First-principles data

When tetragonal (P42/nmc) ZrO2 with La on 12.5% of the cation sites and compensating vacancies on 3.12% of the O sites, with the dopants filling adjacent cation planes in turn, normal to the polar phase's a axis (stress-free, Zr28La4O62 cell) is calculated with r²SCAN+rVV10 (remark: the tetragonal cell is distorted, and is tetragonal only on average; the cell is held, and may deform if free), the effective phonon frequency of the polar modes is 198 1/cm.
We ran r²SCAN+rVV10 on HfO2 in the tetragonal P42/nmc structure with In replacing 12.5% of the cations, charge-balanced by vacancies on 3.12% of the O sites (unstressed, disorder represented by a single Hf28In4O62 quasirandom cell) (remark: the tetragonal cell is distorted, and is tetragonal only on average; the cell is held, and may deform if free) and found that its effective phonon frequency of the polar modes is 215 1/cm.
When Pca2₁ Hf0.5Zr0.5O2 with 18.8% Ge on the cation sites (unstressed, disorder represented by a single Hf13Zr13Ge6O64 quasirandom cell) is calculated with r²SCAN+rVV10 (remark: the polar phase is strongly distorted; the cell is held, and may deform if free), the effective phonon frequency of the polar modes is 253 1/cm.
We ran r²SCAN+rVV10 on wurtzite-type GaN substituted with calcium on 12.5% of the cation sites and compensating nitrogen vacancies on 4.17% of the nitrogen sites (unstressed, disorder represented by a single Ga42Ca6N46 quasirandom cell) (remark: the gap is narrow, which makes responses unsure) and found that its effective frequency of polar phonons polarised perpendicular to c is 482 1/cm and its effective polar phonon frequency along c is 408 1/cm.
We ran r²SCAN+rVV10 on Si-doped t-HfO2 (P42/nmc) with 3.12% cation substitution and 1.56% of O sites vacant, the vacancies left uncompensated (unstressed, disorder represented by a single Hf31SiO63 quasirandom cell) (remark: the cell is held, and may deform if free) and found that its effective phonon frequency of the polar modes is 167 1/cm.
We ran r²SCAN+rVV10 on tetragonal (P42/nmc) Hf0.5Zr0.5O2 with Si on 12.5% of the cation sites (stress-free, one quasi-random Hf14Zr14Si4O64 cell) (remark: the tetragonal cell is distorted, and is tetragonal only on average; the cell is held, and may deform if free) and found that its effective phonon frequency of the polar modes is 264 1/cm.
We ran r²SCAN+rVV10 on tetragonal (P42/nmc) Hf0.75Zr0.25O2 with uncompensated O vacancies on 6.25% of the O sites (unstressed, disorder represented by a single Hf24Zr8O60 quasirandom cell) (remark: the cell is held, and may deform if free) and found that its effective phonon frequency of the polar modes is 119 1/cm.
We ran r²SCAN+rVV10 on wurtzite GaN alloyed with Sr and Ge at 25% and 25% of the cation sites, respectively (unstressed, disorder represented by a single Ga24Sr12Ge12N48 quasirandom cell) (remark: the gap is narrow, which makes responses unsure) and found that its effective frequency of polar phonons polarised perpendicular to c is 429 1/cm and its effective polar phonon frequency along c is 400 1/cm.
We ran r²SCAN+rVV10 on (Sc, P)-codoped t-HfO2 (P42/nmc) with dopants on 9.38% and 9.38% of cation sites, respectively (unstressed, disorder represented by a single Hf26Sc3P3O64 quasirandom cell) (remark: the tetragonal cell is distorted, and is tetragonal only on average; the cell is held, and may deform if free) and found that its effective phonon frequency of the polar modes is 239 1/cm.
When tetragonal (P42/nmc) Hf0.25Zr0.75O2 with Ge on 6.25% of the cation sites (stress-free, one quasi-random Zr23Hf7Ge2O64 cell) is calculated with r²SCAN+rVV10 (remark: the cell is held, and may deform if free), the effective phonon frequency of the polar modes is 213 1/cm.
We ran r²SCAN+rVV10 on (Al, Nb)-codoped t-HfO2 (P42/nmc) with dopants on 3.12% and 3.12% of cation sites, respectively (unstressed, disorder represented by a single Hf30AlNbO64 quasirandom cell) (remark: the tetragonal cell is distorted, and is tetragonal only on average; the cell is held, and may deform if free) and found that its effective phonon frequency of the polar modes is 191 1/cm.
We ran r²SCAN+rVV10 on wurtzite GaN alloyed with Li and Nb at 12.5% and 12.5% of the cation sites, respectively (unstressed, disorder represented by a single Ga36Li6Nb6N48 quasirandom cell) (remark: the gap is narrow, which makes responses unsure) and found that its effective frequency of polar phonons polarised perpendicular to c is 497 1/cm and its effective polar phonon frequency along c is 287 1/cm.
When (Ga, Nb)-codoped t-ZrO2 (P42/nmc) with dopants on 12.5% and 12.5% of cation sites, respectively (unstressed, disorder represented by a single Zr24Ga4Nb4O64 quasirandom cell) is calculated with r²SCAN+rVV10 (remark: the tetragonal cell is distorted, and is tetragonal only on average; the cell is held, and may deform if free), the effective phonon frequency of the polar modes is 195 1/cm.
We ran r²SCAN+rVV10 on the tetragonal polymorph of HfO2 (P42/nmc) with carbon replacing 6.25% of the host cations (unstressed, disorder represented by a single Hf30C2O64 quasirandom cell) (remark: the tetragonal cell is distorted, and is tetragonal only on average; the cell is held, and may deform if free) and found that its effective phonon frequency of the polar modes is 250 1/cm.
We ran r²SCAN+rVV10 on tetragonal (P42/nmc) ZrO2 with Mg on 6.25% of the cation sites and compensating vacancies on 3.12% of the O sites (clamped to the polar phase's (001) plane at +2% biaxial strain, in its own lowest orientation, one quasi-random Zr30Mg2O62 cell) (remark: the tetragonal cell is distorted, and is tetragonal only on average; the cell is held, and may deform if free) and found that its effective phonon frequency of the polar modes is 133 1/cm.
We ran r²SCAN+rVV10 on ZrO2 in the tetragonal P42/nmc structure with Fe replacing 6.25% of the cations, charge-balanced by vacancies on 1.56% of the O sites (unstressed, disorder represented by a single Zr30Fe2O63 quasirandom cell) (remark: the cell is held, and may deform if free) and found that its effective phonon frequency of the polar modes is 205 1/cm.